DFT results

| compound | space group | case | functional | remark | result |
|---|---|---|---|---|---|
| amorphous InGaZnO4 of low density (4.75 g/cm³) | - | O atom (bonded to 1 In, 1 Ga and 1 Zn; 3.17 Å from the defect) at an O vacancy holding two H (charge 0; as two H on metals; the missing O was bonded to 2 In, 1 Ga and 1 Zn; nearest metals In at 2.0 Å, Ga at 2.3 Å, In at 2.5 Å, Zn at 2.5 Å and Zn at 3.4 Å) | r²SCAN | not checked against measurements; a learned potential made the glass; with the core hole its sign may differ | initial-state O 1s binding energy relative to the average for oxygen in the defect-free film 0.26 eV; change in the atom's initial-state O 1s binding energy on introducing the defect 0.01 eV |
| w-AlN | - | carbon-hydrogen pair (C_N–H_i), charge -1, spin 1/2, about Cs symmetry, nucleus: Al with 3 N at 1.90 to 1.92 Å and 1 C at 1.92 Å, 3.64 Å from the atom with the most spin | HSE | this charge is never the stable one | quadrupole coupling constant C_Q(²⁷Al) -5.36 MHz; asymmetry parameter η 0.57; spin density integrated over the atom's Voronoi cell 0.066 electrons; s-projected spin magnetization within the atom's PAW sphere 0.019 electrons; p contribution to the site's PAW-sphere spin magnetisation 0.028 electrons; atomic d spin population ρ_d (PAW sphere) 0.006 electrons |
| β-MoSi2 | - | interstitial boron atom | DD-RSH-CAM | an unsure finite-size correction; a lower state may be missing; a charge may not be stable; this method missed its lab check | (3+/2+) CTL above the VBM 0.20 eV; (3+/2+) CTL below the CBM 0.16 eV; (2+/+) CTL above the VBM 0.27 eV; (2+/+) CTL below the CBM 0.09 eV |
| electron-induced heterolytic cleavage GeH2(NH2) → GeH(NH2)⁺ + H⁻ in the gas phase | - | - | CCSD(T)//ωB97X-D3(BJ) | not checked against measurements | thermochemical reaction threshold ΔE(0 K) 9.72 eV |
| cleavage of the Ti–O bond of the titanium silicate cluster model Ti(OH)3-OSi(OH)3 by OH⁻ in water | - | explicit solvation by 3 extra waters, 1 molar etchant, hydrolytic mechanism | LC-ωPBE-D3(BJ)/SMD//B3LYP-D4 | this method missed its lab check; the change with temperature is unreliable; the vibrations don't confirm a saddle; the metal has fewer neighbors than in many solids, so may react far more easily than its film; the metal may hold too few waters; ωB97M-V's barriers on metals are below measured ones; forms with a further bridge, which can be much lower, were left out | log₁₀(k_TST/s⁻¹) per bond (80 °C, [etchant] = 1 M) 6.6 |
| Ru(0001) surface with a 1/4 ML p(2×2) oxygen adlayer in hcp hollow sites | - | C atom (bonded to 2 H, C and Ru) of intact adsorbed (2,4-dimethylpentadienyl)(ethylcyclopentadienyl)ruthenium, surface concentration Γ = 0.99 nm⁻² | PBEsol ΔSCF on r²SCAN+rVV10 geometries | its lab check passed, but had no case like this | C 1s BE (vs. E_F, one-point calibration to experiment) 283.94 eV |
| YCuPb | P63mc | r²SCAN geometry | GGA-PBEsol | - | (ρ₀λ)_a, constant mean free path 51.8 ×10⁻¹⁶ Ω m²; (ρ₀λ)_c, constant mean free path 113 ×10⁻¹⁶ Ω m²; ρλ (constant λ, from direction-averaged σ) 63.2 ×10⁻¹⁶ Ω m² |
| ordered Hf0.5Zr0.5O2 | P21 | interstitial titanium atom, alloy with ordered site occupancies, growth conditions best suited to forming the defect, μ_Ti − μ_Ti(elemental) = -0.28 eV | r²SCAN with HSE06 band edges | a lower state may be missing; not checked against measurements | energy of formation for net charge +3 with the electron chemical potential at the VBM -7.55 eV; energy of formation for net charge +2 with the electron chemical potential at the VBM -4.26 eV; energy of formation for net charge +1 with the electron chemical potential at the VBM -0.15 eV; energy of formation for net charge 0 with the electron chemical potential at the VBM 4.14 eV |
| gas-phase reaction Ti(CH2tBu)(NMe2)3 → Ti(NMe2)3 + CH2tBu | - | - | a collision-limit estimate on r²SCAN-D4//PBE0-D3(BJ) | not checked against measurements | log10 of the upper limit to the high-pressure-limit rate constant (s⁻¹) at 200 °C -6.7; log10 of the upper limit to the high-pressure-limit rate constant (s⁻¹) at 300 °C -1.9; log10 of the upper limit to the high-pressure-limit rate constant (s⁻¹) at 400 °C 1.4 |
| cubic InP | F-43m | bismuth-for-phosphorus substitution, charge q = 0, n_def = 1×10²⁰ cm⁻³ | PBEsol (partly with r²SCAN force constants) + T-matrix and Boltzmann transport | the same calculation in r2SCAN missed its lab check | avg. phonon-defect scattering rate (ΔIFC only, f = 0.5 THz) 0.020 ns⁻¹; avg. phonon-defect scattering rate (ΔIFC only, f = 1 THz) 0.73 ns⁻¹; avg. phonon-defect scattering rate (ΔIFC only, f = 1.5 THz) 61 ns⁻¹; avg. phonon-defect scattering rate (ΔIFC only, f = 2 THz) 40 ns⁻¹; avg. phonon-defect scattering rate (ΔIFC only, f = 3 THz) 1.3 ns⁻¹ |
| Ti54C36N10 in amorphous form | - | liquid-quenched | GGA-PBEsol | some light atoms bonded to each other; a learned potential made the glass | d_min(N–N) 2.55 Å; smallest distance between nitrogen and carbon atoms 2.54 Å; smallest distance between nitrogen and titanium atoms 1.87 Å; d_min(C–C) 1.40 Å; smallest distance between carbon and titanium atoms 1.91 Å; d_min(Ti–Ti) 2.46 Å |
| a-Al2O3 with a surface OH coverage of 7.2 per nm² | - | W(CO)6 adsorbed on a full inhibitor layer of (dimethylamino)trimethylsilane (bound by SiMe3(NMe2) + H* → SiC3H9* + C2H7N; 2.7 per nm²), 1.11 nm² supercell | transition-state theory on r²SCAN+rVV10 | not checked against measurements; one patch of a glass that a learned potential made; the slab has a lower form; with estimated vibrations | Arrhenius activation energy E_a,des for desorption of the intact molecule, T = 250 °C 0.52 eV; lg(A/s⁻¹) for desorption of the undissociated molecule, T = 250 °C 16.5; log10 of the molecular desorption rate constant in s⁻¹ at 150 °C 10.3; log10 of the molecular desorption rate constant in s⁻¹ at 250 °C 11.5; log10 of the molecular desorption rate constant in s⁻¹ at 350 °C 12.3 |
| diamond cubic Si | Fd-3m | boron-nitrogen pair (B_Si–N_Si), lowest-energy structure taken separately for each charge | HSE | - | lowest eigenvalue of the elastic dipole tensor in charge state 0 (positive for lattice expansion) -24.9 eV; intermediate principal elastic dipole component, charge 0 (sign convention: positive = expansive) -24.9 eV; largest principal value of the elastic dipole tensor in charge state 0 (positive for lattice expansion) -3.9 eV |
| an extra Cu atom in hydrogenated amorphous silicon nitride (SiN:H) with 20% H | - | charge +1, mean over cells | r²SCAN | the glass is a bond-switching model; the guest binds to a flaw of the glass in some cells | Q_Bader(Cu) at the initial minimum of the migration path 0.59 e; M_tot at the migration IS 0 μB; d_min(Cu–X), X = any atom, migration initial state 1.88 Å; strain energy of the glass in the initial state of migration 0.74 eV |
| a-HfO2 with a surface OH coverage of 6.7 per nm² | - | reaction [C4H9S]* + Hf(NMe2)4 → NMe2* + [C4H9S]Hf(NMe2)3 (Hf(NMe2)4 = tetrakis(dimethylamido)hafnium) at a full inhibitor layer of butanethiol (bound by BuSH + OH* → C4H9S* + H2O; 3.3 per nm²), less one molecule per cell,, 1.19 nm² surface unit cell, gas-phase pressure of 10 Pa | transition-state theory on optB88-vdW//r²SCAN+rVV10 | not checked against measurements; from a constrained structure, not a true saddle; one patch of a glass that a learned potential made; the products lie above the transition state; the top may be a constrained point on the way into the layer; with estimated vibrations | lg(k/s⁻¹) for the reaction starting from the adsorbed state, 250 °C 9.6 |
| wurtzite GaN | - | interstitial titanium atom | r²SCAN | the spin is unsure; a lower state may be missing | number of singly occupied orbitals in the +4 charge state 0.0; number of singly occupied orbitals in the +3 charge state 1; number of singly occupied orbitals in the +2 charge state 2; μ_Ti in the PAW sphere at defect charge state q = +3 0.80 μB; μ_Ti in the PAW sphere at defect charge state q = +2 1.42 μB |
| an extra C atom in amorphous Ru50Ta50 | - | mean over cells, at the most stable site | r²SCAN | a learned potential made the glass | distance from C to the nearest host atom 2.13 Å; coordination number of C 6.3 |
| CaPt5 | P6/mmm | r²SCAN geometry | r²SCAN + Boltzmann transport with a constant mean free path | not checked against measurements | transverse orbital magnetoresistance ratio averaged over three axes for field times mean free path of 100 T nm 2.5 %; transverse orbital magnetoresistance ratio averaged over three axes for field times mean free path of 1000 T nm 51 %; longitudinal orbital MR ratio [ρ(B) − ρ(0)]/ρ(0) at Bℓ = 100 T nm, three-axis mean 0.92 %; longitudinal orbital MR ratio [ρ(B) − ρ(0)]/ρ(0) at Bℓ = 1000 T nm, three-axis mean 13 % |
| amorphous In-Ga-Zn-O (In:Ga:Zn = 1:3:6) | - | O atom (bonded to 1 Ga and 2 Zn at 1.81 to 1.93 Å), pristine, quenched model 1 | r²SCAN | such values missed their lab check; a learned potential made the glass | ¹⁷O quadrupole coupling C_Q (eQV_zz/h) 5.11 MHz; electric field gradient asymmetry parameter 0.42 |
| amorphous In-Ga-Zn-O (In:Ga:Zn = 5:1:6) | - | In atom (bonded to 5 O; 2.67 Å from the defect) at interstitial H (charge -1; as a hydroxyl; nearest metals In at 2.6 Å, In at 2.7 Å, In at 2.7 Å, Zn at 2.8 Å and Ga at 2.9 Å) | HSE06 on r²SCAN geometries | such values missed their lab check, which had only other elements; a learned potential made the glass; metals trap two of the electrons, and in HSE06 such forms are almost never as stable as charge +1; includes a lasting rearrangement of the glass | indium-115 quadrupolar coupling C_Q -198 MHz |
| Σ11 (554)/(-1-18)[1-10] asymmetric tilt grain boundary in bcc Mo | - | - | r²SCAN | not checked against measurements | work of separation into two free surfaces 4.54 J/m2 |
| amorphous In-Zn oxide (In:Zn = 5:1) | - | O vacancy (charge +1; the missing O was bonded to 4 In; nearest metals In at 1.9 Å, In at 2.1 Å, In at 2.4 Å, In at 2.9 Å and In at 3.7 Å) | LAK on r²SCAN geometries | not checked against measurements; a learned potential made the glass; it may ionize in a larger cell; this form is never the stable one in HSE06 | rms width of the whole ESR spectrum from In, Ga and H hyperfine coupling 323.9 mT; rms width of the whole ESR spectrum from In, Ga and H hyperfine coupling with the dominant nucleus omitted 48.0 mT; spin participation ratio (as a fraction of a cell of about 170 atoms) 0.053 |
| SiH4 adsorbed on Si-terminated Mo3Si(110) | - | - | detailed balance with unit sticking on rev-vdW-DF2 | this method missed its lab check on binding energies | log10 of the thermal desorption rate constant k_des in s⁻¹ at 200 °C 2.0; log10 of the thermal desorption rate constant k_des in s⁻¹ at 300 °C 4.5; log10 of the thermal desorption rate constant k_des in s⁻¹ at 400 °C 6.2 |
| amorphous In-Zn oxide (In:Zn = 1:1) | - | In atom (bonded to 5 O at 2.07 to 2.25 Å), defect-free, quenched sample 4 | LAK on r²SCAN geometries | such values missed their lab check, which had only other elements; a learned potential made the glass | indium-115 quadrupolar coupling C_Q 178 MHz |
| Rh | Fm-3m | S on Rh's site | r²SCAN | - | defect relaxation volume (216-site supercell) 2.3 Å3; minimum interatomic distance between the defect atom and Rh 2.34 Å; displacement of the S defect atom from its site center 0.58 Å; Bader charge of the S defect atom -0.33 e |
| gas-phase dissociative ionization e⁻ + Ti(NMe2)4 → Ti(NMe2)3 + NMe2⁺ + 2 e⁻ | - | - | B2GP-PLYP-D3(BJ)//ωB97X-D3(BJ) | not checked against measurements; a ground state's spin is unsure; the ion is taken intact, though it has a lower isomer | thermochemical reaction threshold ΔE(0 K) 12.45 eV |
| zinc-blende InAs | F-43m | magnesium-for-indium substitution, charge state -1, free-carrier scattering neglected | HSE06 (partly with r²SCAN force constants) + T-matrix and Boltzmann transport | the same calculation in r2SCAN missed its lab check on dopants that give free carriers; the defect's scattering is probably a little low; the change in the bonds probably reaches beyond the atoms calculated | lattice thermal conductivity at 300 K for a defect concentration of 1 × 10¹⁷ cm⁻³ 27.2 W/(m·K); κ_L at 300 K with 1 × 10¹⁸ defects/cm³ 27.1 W/(m·K); lattice thermal conductivity at 300 K for a defect concentration of 1 × 10¹⁹ cm⁻³ 26.0 W/(m·K); κ_latt(300 K) at a defect concentration of 1×10²⁰ cm⁻³ 19.6 W/(m·K); phonon heat conductivity for 1 × 10²¹ defects per cubic centimeter at 300 K 9.13 W/(m·K) |
| C | Fd-3m | Sc on C's site, charge +1, no free-carrier scattering | HSE06 (partly with r²SCAN force constants) + T-matrix and Boltzmann transport | the same calculation in r2SCAN missed its lab check on dopants that give free carriers; rough, as its electronic state depends on the k-points | defect density required to reduce the lattice thermal conductivity by 10% at 300 K 1.2e+18 cm^-3; defect density required to reduce the lattice thermal conductivity by 50% at 300 K 1.6e+19 cm^-3 |
| gas-phase dissociative ionization e⁻ + V(vinyl)Cl3 → V(vinyl)Cl2 + Cl⁺ + 2 e⁻ | - | - | ωB97M-V//ωB97X-D3(BJ) | not checked against measurements | thermochemical reaction threshold ΔE(0 K) 16.00 eV |
| the gas-phase dissociation ZnF(acac)⁻ → ZnF⁻ + acac | - | acac: acetylacetonato | ωB97M-V//ωB97X-D3(BJ) | not checked against measurements | D(0 K) 2.60 eV |
| C6H6O3 in water | - | singlet, protonated at phenolic O; ligand, in any protonation state: maltolate | B3LYP-D4/C-PCM with 12 explicit outer waters | - | ⟨n_HB⟩ donated to outer-shell waters 1; average number of solute–outer water hydrogen bonds with the solute as acceptor 3.3 |
| dissociation of an isolated GaH(OH) molecule into Ga(OH) and H⁻ upon capture of a free electron | - | - | PBE0-D3(BJ)//ωB97X-D3(BJ) | not checked against measurements | thermochemical reaction threshold ΔE(0 K) 0.47 eV |